DFT results

We ran PBEsol on the band of the umbrella of CH3 bonded to O (3 modes per cell) at the reacting site after the step N-H* + Hf(OMe)4 → N-Hf(OMe)3* + MeOH on NH₂/NH-terminated β-Si₃N₄(0001) (6.0 NH₂ nm⁻², 6.0 NH nm⁻²) (1.5 nm² per periodic cell) (remark: not checked against measurements; the product may have lower forms; rough, from few k-points) and found that its IIR per cell (in-plane, x + y) is 16 km/mol.
When the band of the umbrella of CH3 bonded to O (mixed with the C-C stretch of CH bonded to two C; one mode per cell) at the reacting site after the step O-H* + Hf(MeCp)2Me(OMe) → O-Hf(MeCp)2(OMe)* + CH4 on hydroxylated α-Al₂O₃(0001) with a bridging OH density of 15.3 nm⁻² (1.4 nm² per periodic cell) is calculated with r2SCAN+rVV10 (remark: not checked against measurements; the product may have lower forms), the infrared band strength per cell for out-of-plane polarisation is 0.0 km/mol.
When the band of the symmetric C-H stretch of CH3 bonded to Si (3 modes per cell) at the reacting site after the step N-H* + SiMe3(NMe2) → N-SiMe3* + HNMe2 on (101̄0) face of AlN whose topmost Al atoms each carry one NH₂ and whose topmost N atoms each carry one H (0.9 nm² per periodic cell) is calculated with PBEsol (remark: not checked against measurements; the product may have lower forms; rough, from few k-points), the IIR per cell (in-plane, x + y) is 16 km/mol.
We ran rev-vdW-DF2 on the band of the wag of SiH2 bonded to C and Ge (mixed with the rock of CH3 bonded to Si; one mode per cell) at the reacting site after the step SiH3CH3(g) → SiH2CH3* + H* (at neighbouring atoms of two dimers in one row (bare Ge and bare Ge)) on bare silicon (001) surface with a 2×1 reconstruction (2.4 nm² per periodic cell) (remark: not checked against measurements; the product may have lower forms) and found that its infrared band strength per cell for out-of-plane polarisation is 6.0 km/mol.